HSE06 predicts that silicon replacing oxygen in amorphous Ta<sub>2</sub>O<sub>5</sub> (arithmetic mean over sites) (remark: this method failed its lab check; a learned potential made the glass) has an E(2+/+) - E<sub>VBM</sub> of 4.10 eV, an E<sub>CBM</sub> - E(2+/+) of 0.78 eV, an E(+/0) - E<sub>VBM</sub> of 3.82 eV, an E<sub>CBM</sub> - E(+/0) of 1.06 eV, an E(0/−) - E<sub>VBM</sub> of 4.45 eV and an E<sub>CBM</sub> - E(0/−) of 0.43 eV.

r2SCAN predicts that palladium replacing indium in amorphous In<sub>2</sub>O<sub>3</sub> (arithmetic mean over sites) (remark: the same calculation in HSE06 failed its lab check; a learned potential made the glass) has an E(+/0) - E<sub>VBM</sub> of 1.05 eV and an E(0/−) - E<sub>VBM</sub> of 1.32 eV.

HSE06 predicts that the sodium interstitial in amorphous HfSiO<sub>4</sub> (arithmetic mean over sites) (remark: this method failed its lab check; a learned potential made the glass; the carrier often lies away from the defect) has an E(+/0) - E<sub>VBM</sub> of 5.09 eV and an E<sub>CBM</sub> - E(+/0) of 0.84 eV.

HSE06 predicts that Y on In's site in amorphous InGaZnO4 (mean over sites) (remark: this method failed its lab check; a learned potential made the glass) has an E(+/0) - E<sub>VBM</sub> of 0.54 eV and an E<sub>CBM</sub> - E(+/0) of 2.15 eV.

HSE06 predicts that lanthanum replacing zirconium in amorphous ZrO<sub>2</sub> (arithmetic mean over sites) (remark: this method failed its lab check; a learned potential made the glass) has an E(0/−) - E<sub>VBM</sub> of 0.99 eV and an E<sub>CBM</sub> - E(0/−) of 4.22 eV.

HSE06 gives Ir on La's site in amorphous La2O3 (mean over sites) (remark: this method failed its lab check; a learned potential made the glass) an E(2+/+) - E<sub>VBM</sub> of 1.91 eV, an E<sub>CBM</sub> - E(2+/+) of 2.90 eV, an E(+/0) - E<sub>VBM</sub> of 2.01 eV, an E<sub>CBM</sub> - E(+/0) of 2.81 eV, an E(0/−) - E<sub>VBM</sub> of 2.55 eV and an E<sub>CBM</sub> - E(0/−) of 2.26 eV.

r2SCAN predicts that germanium replacing aluminum in amorphous AlN (arithmetic mean over sites) (remark: the same calculation in HSE06 failed its lab check in oxides; a learned potential made the glass) has an E(+/0) - E<sub>VBM</sub> of 1.67 eV, an E(0/−) - E<sub>VBM</sub> of 1.44 eV and an E(+/−) - E<sub>VBM</sub> of 1.56 eV.

HSE06 gives V on La's site in amorphous La2Si2O7 (mean over sites) (remark: this method failed its lab check; a learned potential made the glass) an E(2+/+) - E<sub>VBM</sub> of 1.45 eV, an E<sub>CBM</sub> - E(2+/+) of 4.38 eV, an E(+/0) - E<sub>VBM</sub> of 2.56 eV, an E<sub>CBM</sub> - E(+/0) of 3.27 eV, an E(0/−) - E<sub>VBM</sub> of 3.87 eV and an E<sub>CBM</sub> - E(0/−) of 1.97 eV.

HSE06 gives bismuth replacing titanium in amorphous TiO<sub>2</sub> (arithmetic mean over sites) (remark: this method failed its lab check; a learned potential made the glass; the carrier often lies away from the defect) an E(−/2−) - E<sub>VBM</sub> of 3.63 eV and an E<sub>CBM</sub> - E(−/2−) of 0.61 eV.

HSE06 predicts that the cobalt interstitial in amorphous Al<sub>2</sub>O<sub>3</sub> (arithmetic mean over sites) (remark: this method failed its lab check; a learned potential made the glass) has an E(2+/+) - E<sub>VBM</sub> of 2.99 eV, an E<sub>CBM</sub> - E(2+/+) of 2.47 eV, an E(+/0) - E<sub>VBM</sub> of 4.57 eV and an E<sub>CBM</sub> - E(+/0) of 0.89 eV.

HSE06 predicts that interstitial oxygen in amorphous Al<sub>3</sub>NO<sub>3</sub> (arithmetic mean over sites) (remark: this method failed its lab check in oxides; a learned potential made the glass) has an E(0/2−) - E<sub>VBM</sub> of 2.08 eV and an E<sub>CBM</sub> - E(0/2−) of 2.49 eV.

r2SCAN gives platinum replacing silicon in amorphous Si<sub>4</sub>N<sub>2</sub>O<sub>5</sub> (arithmetic mean over sites) (remark: the same calculation in HSE06 failed its lab check in oxides; a learned potential made the glass) an E(+/0) - E<sub>VBM</sub> of -0.17 eV, an E(0/−) - E<sub>VBM</sub> of 1.21 eV and an E(−/2−) - E<sub>VBM</sub> of 2.74 eV.

r2SCAN predicts that interstitial Cu in amorphous TeO2 (mean over sites) (remark: the same calculation in HSE06 failed its lab check; a learned potential made the glass) has an E(3+/2+) - E<sub>VBM</sub> of 0.49 eV, an E(2+/+) - E<sub>VBM</sub> of 1.08 eV, an E(+/0) - E<sub>VBM</sub> of 2.29 eV, an E(0/−) - E<sub>VBM</sub> of 1.56 eV, an E(3+/+) - E<sub>VBM</sub> of 0.78 eV and an E(+/−) - E<sub>VBM</sub> of 1.92 eV.

r2SCAN gives Zn on Hf's site in amorphous HfO2 (mean over sites) (remark: the same calculation in HSE06 failed its lab check; a learned potential made the glass) an E(0/−) - E<sub>VBM</sub> of 1.05 eV, an E(−/2−) - E<sub>VBM</sub> of 0.46 eV and an E(0/2−) - E<sub>VBM</sub> of 0.76 eV.

HSE06 predicts that the sodium interstitial in amorphous Sc<sub>2</sub>O<sub>3</sub> (arithmetic mean over sites) (remark: this method failed its lab check; a learned potential made the glass; the carrier often lies away from the defect) has an E(+/0) - E<sub>VBM</sub> of 4.82 eV and an E<sub>CBM</sub> - E(+/0) of 0.66 eV.

HSE06 predicts that tellurium replacing silicon in amorphous Si<sub>2</sub>N<sub>2</sub>O (arithmetic mean over sites) (remark: this method failed its lab check in oxides; a learned potential made the glass; the carrier often lies away from the defect) has an E(+/0) - E<sub>VBM</sub> of 0.40 eV and an E<sub>CBM</sub> - E(+/0) of 4.28 eV.